Calculated properties

crystal	system	method	remark	result
a-InGaZnO4 obtained at a quenching rate of 3 K ps⁻¹	O atom (bonded to 1 Ga and 2 Zn; 3.65 Å from the defect) at an O vacancy (charge 0; the missing O was bonded to 1 In and 2 Ga; nearest metals Ga at 1.5 Å, Ga at 1.7 Å, In at 2.4 Å, In at 3.2 Å and Ga at 3.6 Å)	LAK on r²SCAN geometries	such values missed their lab check; a learned potential made the glass	¹⁷O quadrupole coupling constant (C_Q) 4.58 MHz
amorphous ternary oxide containing indium and gallium in a mole ratio of 3 to 1	O atom (bonded to 2 In and 1 Ga; 3.99 Å from the defect) at an O vacancy (charge +2; the missing O was bonded to 3 In; nearest metals In at 2.3 Å, In at 2.5 Å, In at 2.6 Å, In at 2.6 Å and Ga at 3.5 Å)	DFT (r2SCAN)	such values missed their lab check; a learned potential made the glass	¹⁷O quadrupole coupling constant (C_Q) 5.58 MHz; EFG asymmetry parameter η 0.28
non-crystalline In–Ga–Zn oxide with [In]:[Ga]:[Zn] = 3:1:2	O atom (bonded to 2 In and 2 Zn; 3.07 Å from the defect) at an O vacancy (charge 0; the missing O was bonded to 2 In, 1 Ga and 1 Zn; nearest metals Ga at 1.5 Å, In at 1.9 Å, Zn at 2.0 Å, In at 2.6 Å and Ga at 3.0 Å)	LAK on r²SCAN geometries	such values missed their lab check; a learned potential made the glass	¹⁷O quadrupole coupling constant (C_Q) 1.85 MHz